## Sc₄W₄C₇ (#160)
r²SCAN results
shear modulus G: 157 GPa
modulus of elasticity: 377 GPa

## LiBa₂ScSi₂ (#115)
r²SCAN+rVV10 results
shear modulus G: 22 GPa
modulus of elasticity: 55 GPa

## WN₂ (#227)
r²SCAN+rVV10 results
shear modulus G: 28 GPa
modulus of elasticity: 78 GPa

## BaThAl (#166)
r²SCAN+rVV10 results
shear modulus G: 13 GPa
modulus of elasticity: 33 GPa

## La4GaN5 (Cmc21)
r²SCAN+rVV10 results
shear modulus G: 46 GPa
modulus of elasticity: 119 GPa

## SrO₂ (#33)
r²SCAN results
shear modulus G: 33 GPa
modulus of elasticity: 85 GPa

## Sr₂YS₃ (#139)
r²SCAN+rVV10 results
shear modulus G: 43 GPa
modulus of elasticity: 107 GPa

## Y3MgN (Pm-3m)
r²SCAN+rVV10 results
shear modulus G: 54 GPa
modulus of elasticity: 131 GPa

## BiAs₃O₆ (#2)
r²SCAN+rVV10 results
shear modulus G: 19 GPa
modulus of elasticity: 47 GPa

## Cu₃ZnRuIr₃Te₁₆ (#148)
r²SCAN+rVV10 results
shear modulus G: 42 GPa
modulus of elasticity: 109 GPa

## BaSrPt₂O₆ (#59)
r²SCAN results
shear modulus G: 71 GPa
modulus of elasticity: 184 GPa

## Mn₈CoNi₃Al₄ (#215)
r²SCAN results
shear modulus G: 55 GPa
modulus of elasticity: 141 GPa